Computed values

| crystal | space group | case | functional | remark | result |
|---|---|---|---|---|---|
| Hf2CN | No. 12 | - | r2SCAN | - | D(E) averaged from about 0.2 eV below to about 0.2 eV above E_F 0.217 states/eV per atom |
| zincblende TlBi | - | (110)-oriented surface, 19.4 Å thick | PBEsol | doubtful: the cells may differ in a second way, such as a distortion that only some of them made, so their differences needn't come from the stated change | D(E) averaged from about 0.2 eV below to about 0.2 eV above E_F 0.201 states/eV per atom |
| ThRhAl | No. 189 | - | PBEsol | - | D(E) averaged from about 0.2 eV below to about 0.2 eV above E_F 0.635 states/eV per atom; polycrystalline shear modulus in the Voigt-Reuss-Hill approximation 45.78 GPa; Young's modulus E in the Hill approximation 122.7 GPa; second-order elastic constant C11 170.2 GPa; second-order elastic constant C12 82.27 GPa; second-order elastic constant C13 117.1 GPa |
| CoB (cobalt monoboride) | No. 62 | (001)-oriented surface, 5.8 Å thick | LDA | - | D(E) averaged from about 0.2 eV below to about 0.2 eV above E_F 0.884 states/eV per atom |
| RhPd2 | - | (0001) slab, t_film ≈ 14 Å, surface ∥ parent {111}_cubic | PBE | - | D(E) averaged from about 0.2 eV below to about 0.2 eV above E_F 2.139 states/eV per atom |
| Mg3Au | No. 194 | (0001)-oriented surface, 8.5 Å thick | PBE | - | D(E) averaged from about 0.2 eV below to about 0.2 eV above E_F 0.350 states/eV per atom |
| FeB4 | Pnnm | (010) surface, 5.3 Å film | PBE | doubtful | D(E) averaged from about 0.2 eV below to about 0.2 eV above E_F 0.502 states/eV per atom |
| PtNiCu2 | Cm | - | r2SCAN | - | D(E) averaged from about 0.2 eV below to about 0.2 eV above E_F 0.750 states/eV per atom; Fermi-surface average of v_F 3.211 10⁵ m/s; largest local magnetic moment (spin contribution) 0.610 Bohr magnetons |
| EuZn2P2 | No. 164 | (11-20)-oriented surface, 8.0 Å thick | PBEsol | doubtful | D(E) averaged from about 0.2 eV below to about 0.2 eV above E_F 0.203 states/eV per atom; spin polarization near the Fermi level 93.43 % |
| body-centered cubic lithium | - | (110)-oriented surface, 7.3 Å thick | PBE | - | D(E) averaged from about 0.2 eV below to about 0.2 eV above E_F 0.526 states/eV per atom |
| Na6ZnSn2 | C2/m | - | PBE | - | D(E) averaged from about 0.2 eV below to about 0.2 eV above E_F 0.111 states/eV per atom |
| zincblende SnGe | - | - | PBEsol | doubtful | D(E) averaged from about 0.2 eV below to about 0.2 eV above E_F 0.066 states/eV per atom |
| BaPtSi3 | I4mm | (100) surface, 6.6 Å film | PBE | - | D(E) averaged from about 0.2 eV below to about 0.2 eV above E_F 0.491 states/eV per atom |
| ZrCoH3 (zirconium cobalt hydride) | No. 63 | (100)-oriented surface, 5.3 Å thick | r2SCAN+rVV10 | - | D(E) averaged from about 0.2 eV below to about 0.2 eV above E_F 0.210 states/eV per atom; spin polarization near the Fermi level -9.59 %; largest local magnetic moment (spin contribution) 1.249 Bohr magnetons |
| MoP (molybdenum phosphide) | No. 187 | (11-20)-oriented surface, 4.9 Å thick | PW91 | doubtful | D(E) averaged from about 0.2 eV below to about 0.2 eV above E_F 0.399 states/eV per atom |
| CaN2 (calcium diazenide) | No. 139 | (100)-oriented surface, 8.9 Å thick | LDA | - | D(E) averaged from about 0.2 eV below to about 0.2 eV above E_F 0.574 states/eV per atom |
| NbAs2 (niobium diarsenide) | No. 139 | (110)-oriented surface, 12.0 Å thick | PBEsol | - | D(E) averaged from about 0.2 eV below to about 0.2 eV above E_F 0.503 states/eV per atom |
| TiVS2 | No. 26 | - | PBEsol | - | D(E) averaged from about 0.2 eV below to about 0.2 eV above E_F 0.597 states/eV per atom |
| TiMo2 | No. 69 | (010)-oriented surface, 11.4 Å thick | PBE | - | D(E) averaged from about 0.2 eV below to about 0.2 eV above E_F 1.114 states/eV per atom |
| TiH2 (titanium hydride) | - | (111) slab, about 10 Å thick, with bromine in place of the outermost hydrogen | PBE | - | D(E) averaged from about 0.2 eV below to about 0.2 eV above E_F 0.480 states/eV per atom |
| BaCu2As2 | No. 139 | (101)-oriented surface, 7.9 Å thick | PBE | - | D(E) averaged from about 0.2 eV below to about 0.2 eV above E_F 0.458 states/eV per atom |
| L12 TaIr3 | - | (111)-oriented surface, 6.8 Å thick | PBE | - | D(E) averaged from about 0.2 eV below to about 0.2 eV above E_F 0.869 states/eV per atom |
| Au (gold) | No. 139 | (100)-oriented surface, 11.9 Å thick | PBE | - | D(E) averaged from about 0.2 eV below to about 0.2 eV above E_F 0.308 states/eV per atom |
| Fe3Ni2 | R-3m | (0001) surface, 12.3 Å film | PBE | - | D(E) averaged from about 0.2 eV below to about 0.2 eV above E_F 1.306 states/eV per atom; spin polarization near the Fermi level -74.82 %; largest local magnetic moment (spin contribution) 2.999 Bohr magnetons |